Ga2MoTi2 (C2/m) / r²SCAN / density of states within about 0.2 eV of the Fermi energy: 0.572 states/eV per atom / direction-averaged ω_p: 3.078 eV / ρ × λ (directional average): 17.73 10⁻¹⁶ Ω m²
B2 RuTi, -1.5% uniaxial strain along [111] / WC / density of states within about 0.2 eV of the Fermi energy: 0.255 states/eV per atom / mean carrier speed at the Fermi energy: 7.201 10⁵ m/s
InZn2Zr (I-4m2) / SCAN / density of states within about 0.2 eV of the Fermi energy: 0.718 states/eV per atom / mean carrier speed at the Fermi energy: 4.722 10⁵ m/s
In2O (P63mc), on the lattice of Sc2O / GGA-PBEsol / density of states within about 0.2 eV of the Fermi energy: 0.309 states/eV per atom
CN3Nb2V2 (P4mm) / HSEsol / density of states within about 0.2 eV of the Fermi energy: 0.526 states/eV per atom
IrMo4RuW2 (Pmmm) / vdW-DF2 / density of states within about 0.2 eV of the Fermi energy: 1.148 states/eV per atom
In2Sb2S3Te3 (R-3m), on the lattice of Bi2Sb2S3Te3 / TM (remark: doubtful) / density of states within about 0.2 eV of the Fermi energy: 0.301 states/eV per atom
AsEu2P3Rh4 (Amm2) / optB86b-vdW+U (remark: doubtful) / density of states within about 0.2 eV of the Fermi energy: 0.572 states/eV per atom